Calculated properties

ωB97M-V//r²SCAN+rVV10 run on SiF4 adsorbed on α-cristobalite SiO2(101) with 2.4 × 10¹⁴ OSiMe3 and 2.4 × 10¹⁴ OH per cm², molecularly adsorbed at 0.61 per nm² (remark: not checked against measurements; one of several forms of this termination; at best metastable, as a reacted form is lower in r2SCAN+rVV10) finished: adsorption energy (negative if bound) = -0.41 eV